When the point defect Se_{O} (site 2 of 3) in SrVP2O8 (C2/m) (1/24 substitution) is calculated with PBEsol, the a is 8.187 Å, the b-axis length is 5.184 Å, the unit cell dimension c is 7.430 Å, the average nearest-neighbor distance at the doped site is 2.136 Å and the volume change per atom is 3.927 %.
When the point defect Ag_{Hf} (4-fold site) in Hf3Ge2 (P4/mbm) (1/18 substitution) is calculated with r2SCAN, the a is 7.092 Å, the unit cell dimension c is 3.711 Å, the mean dopant-site bond length (CN = 4) is 2.809 Å and the volume change per atom is -0.477 %.